Task: estimate the r2SCAN meta-GGA result for a neutral vacancy on the tellurium sublattice (VTe) in La₅Si₂Te (Fmmm, #69) (vs. pure elements, 32 atoms/cell) (remark: doubtful: this method may have relaxed the cell to another structure than the given one).
Answer: formation energy 4.23 eV

Q: What does HSE06 hybrid DFT give for neutral carbon at an interstitial site (Cᵢ) in CrMnYSi₂ (I4̄m2, #119) (vs. pure elements, 25 atoms/cell) (remark: doubtful: it includes the strain energy of another functional's geometry)?
A: The formation energy is 2.14 eV.

Task: estimate the revTPSS result for a neutral C vacancy (site 1 of 3) in ZrTi3C3N (R3m) (32-atom cell, from the pure elements) (remark: doubtful: it includes the strain energy of another functional's geometry).
Answer: formation energy 1.49 eV

Task: estimate the r2SCAN meta-GGA result for a neutral vacancy on the scandium sublattice (VSc) in Zr₅Sc₃N₈ (R3̄m, #166) (vs. pure elements, 32 atoms/cell).
Answer: formation energy 4.00 eV

Q: What does mBEEF give for a neutral vacancy on the magnesium sublattice (VMg) (site 3 of 3) in Pd₄YMg₃ (P4/mmm, #123) (vs. pure elements, 32 atoms/cell) (remark: doubtful: it includes the strain energy of another functional's geometry)?
A: The formation energy is 2.77 eV.

Q: What does r2SCAN meta-GGA give for a neutral vacancy on the nickel sublattice (VNi) (site 2 of 3) in ZnNi₄Ca₂P₃ (P4̄m2, #115) (vs. pure elements, 30 atoms/cell)?
A: The formation energy is 0.98 eV.

Task: estimate the r2SCAN+rVV10 result for a neutral vacancy on the nickel sublattice (VNi) in NiCo₃P₄ (Pm, #6) (vs. pure elements, 32 atoms/cell).
Answer: formation energy 1.16 eV

Q: What does r2SCAN+rVV10 give for a neutral vacancy on the manganese sublattice (VMn) in Mn₆N (C2/m, #12) (28-atom supercell, Mn-rich conditions) (remark: doubtful: it includes the strain energy of another functional's geometry)?
A: The formation energy is -3.77 eV.

Task: estimate the AM05 result for a neutral cesium self-interstitial (Csᵢ) in AuCuCs₂I₆ (I4/mmm, #139) (vs. pure elements, 30 atoms/cell) (remark: doubtful: it includes the strain energy of another functional's geometry).
Answer: formation energy -1.92 eV

Q: What does r2SCAN+SOC give for a neutral vacancy on the selenium sublattice (VSe) (site 1 of 4) in TaSn₂TiSe₈ (C2/m, #12) (vs. pure elements, 24 atoms/cell) (remark: doubtful: it includes the strain energy of another functional's geometry)?
A: The formation energy is 1.44 eV.

Task: estimate the WC result for a neutral vacancy on the phosphorus sublattice (VP) (site 2 of 3) in Al₃Ga₃P₅As (P2, #3) (vs. pure elements, 24 atoms/cell).
Answer: formation energy 3.54 eV

Task: estimate the HSE06 hybrid DFT result for a neutral vacancy on the gallium sublattice (VGa) (site 1 of 2) in AlGa₂CrO₆ (R3, #146) (vs. pure elements, 40 atoms/cell) (remark: doubtful: it includes the strain energy of another functional's geometry).
Answer: formation energy 7.41 eV